Calculated properties

At the PBE0-D3(BJ)//ωB97X-D3(BJ) level, the gas-phase reaction Zr(N(CH<sub>3</sub>)<sub>2</sub>)4 + HCl → Zr(N(CH<sub>3</sub>)<sub>2</sub>)3Cl + HN(CH<sub>3</sub>)<sub>2</sub> (remark: the same calculation in ωB97M-V missed its lab check on transition metals' reaction enthalpies) shows a H(products) − H(reactants) at 298 K of -120.4 kJ mol⁻¹. At the PW6B95-D3(BJ) on a saddle from the learned potential OrbMol-v2 level, the abstraction reaction Al(C<sub>2</sub>H<sub>5</sub>)<sub>3</sub> + Cl → Al(CH<sub>3</sub>CH)(C<sub>2</sub>H<sub>5</sub>)<sub>2</sub> + HCl in the gas phase (remark: not checked against measurements; DFT didn't confirm this saddle) shows a relative electronic energy of the doublet TS (separated reactants = 0) of -69.8 kJ mol⁻¹. At the r²SCAN+rVV10//rev-vdW-DF2 level, the reaction SiCl4* → SiCl3* + Cl* on Si-terminated NbSi2(10-12) precovered with 5.2 I per nm² (1.53 nm² cell) (remark: the same calculation in rev-vdW-DF2 missed its lab check on clean surfaces' barriers; the surface itself rearranges) shows a forward barrier E<sub>a</sub>,fwd, referenced to the adsorbed reactant of 1.41 eV, a transition-state level on the energy profile, with the gas-phase reactant as zero of 0.93 eV and a difference in gas-referenced transition-state energy between the covered and clean surfaces (covered − clean) of 0.81 eV. At the G0W0 from r²SCAN + r²SCAN relaxation energies level, interstitial B in zinc-blende ZnS (F-43m) (remark: a lower state may be missing; the host's gap may be too narrow; not converged with the cell's size; not checked against measurements) shows a (1+/0) thermodynamic transition level above the valence band edge of 2.46 eV and a (0/1−) thermodynamic transition level above the valence band edge of 3.16 eV. At the r²SCAN+rVV10 level, a 2-atom iron nucleus on the surface of monolayer WS<sub>2</sub> (lowest form found, unreacted with the surface) (remark: this method missed its lab check; rests on an intact structure that is metastable against reacting with the surface) shows an energy released per atom when isolated adatoms aggregate into the cluster (positive if exothermic) of 0.23 eV, an energy required to detach a single atom from the cluster onto the bare surface as an isolated adatom of 0.46 eV, a formation energy per atom relative to the bulk metal of 3.01 eV and an E<sub>b</sub>/n relative to isolated gas-phase atoms (positive = bound) of 1.88 eV. According to HSE06, a Cl–Ta defect pair (Cl<sub>O</sub>–Ta<sub>Zr</sub>) in m-O<sub>2</sub>Zr (charge 0, spin 1, on the O site with 3 Zr at a mean 2.09 Å, about C1 symmetry, nucleus: Ta with 6 O at 2.10 to 2.22 Å and 1 Cl at 2.36 Å, part of the defect and with the most spin) (remark: transition-metal guests' couplings missed their lab check; much of the isotropic part may be the PAW potential's error; the PAW potential made test molecules' isotropic parts too large; the orbital term is left out, and may be large; the isotropic part lacks core polarization; in a test radical the isotropic part was over 25% off the all-electron value) has a ¹⁸¹Ta principal hyperfine constant of smallest magnitude of -333 MHz, a principal ¹⁸¹Ta HFCC (second largest in magnitude) of -388 MHz and a ¹⁸¹Ta hyperfine tensor principal value of largest magnitude of -395 MHz. According to r²SCAN on r²SCAN+rVV10 geometries, a surface Ga atom (bonded to 4 O; 0.1 Å below the adsorbate-free surface's top heavy atom; one of 2 alike) beside reacted B2H6 (split into B2H5 (on O) and H (on Ga)) on clean β-Ga<sub>2</sub>O<sub>3</sub>(010) surface (coverage 0.73 per nm²) (remark: the surface is metastable, as it has a lower form; other products may be lower) has an atoms-in-molecules (AIM) charge on Ga in the ground state of 1.90 e and a final-state partial charge on Ga from Bader analysis, including the charge of the core hole of 2.27 e. At the ωB97M-V//ωB97X-D3(BJ) level, the reactant complex of the gas-phase ligand exchange SiF3CH3 + Al(CH3)3 → SiF2(CH3)2 + Al(CH3)2F (singlet) (remark: not checked against measurements) shows a ΔH(298 K) relative to separated reactants of -28.5 kJ mol⁻¹.